Computed values

(10-11)-oriented B3Co3FeNi3 surface (space group P63mc, hexagonal) by r²SCAN → specific surface energy 2.6 J/m²
(100)-oriented CdLu2N8O24 surface (space group I-4, tetragonal) by r²SCAN → specific surface energy 0.1 J/m²
(101)-oriented H30Li6Mn5Ta4 surface (space group I-4, tetragonal), nonmagnetic calculation by r²SCAN → specific surface energy 1.0 J/m²
(01-11)-oriented B2NTaTi surface (space group P3m1, trigonal) by GGA-PBEsol → specific surface energy 3.2 J/m²